{"compound": "Ag2 S2 Se2 Si1 Zn1", "space_group": "C2, monoclinic", "system": "element: Zn", "method": "r2SCAN, harmonic", "square root of the one-axis MSD of zinc atoms at 298 K calculated with the r²SCAN functional [angstrom]": 0.133}